DFT results

Task: estimate the DFT-r2SCAN result for the 193Ir Mössbauer spectrum of Sc6Ir7Al16 (space group Fm-3m).
Answer: mean isomer shift against Ir metal 0.71 mm/s

Task: estimate the DFT-r2SCAN result for the Mössbauer hyperfine parameters of 193Ir in Ba2Ir3As4 (space group Fmmm).
Answer: mean isomer shift against Ir metal -0.56 mm/s

Task: estimate the DFT-r2SCAN result for the Mössbauer hyperfine parameters of 193Ir in Mg2VIr3 (space group Cmmm).
Answer: mean isomer shift against Ir metal 0.38 mm/s

Q: What does DFT-r2SCAN give for the Mössbauer hyperfine parameters of 193Ir in TiWIr6 (space group P-6m2)?
A: The mean isomer shift against Ir metal is 0.57 mm/s.

Q: What does DFT-r2SCAN give for the Mössbauer hyperfine parameters of 193Ir in Ir2SnGe (space group P2_1/c)?
A: The mean isomer shift against Ir metal is -0.74 mm/s.

Q: What does DFT-r2SCAN give for the Mössbauer hyperfine parameters of 193Ir in YVIr2Sb2 (space group Pmn2_1)?
A: The mean isomer shift against Ir metal is 0.43 mm/s.

Q: What does DFT-r2SCAN give for the 193Ir Mössbauer spectrum of YIr5Si2 (space group Immm)?
A: The mean isomer shift against Ir metal is 0.04 mm/s.

Task: estimate the DFT-r2SCAN result for the Mössbauer hyperfine parameters of 193Ir in CoIr3 (space group P-6m2).
Answer: mean isomer shift against Ir metal 0.19 mm/s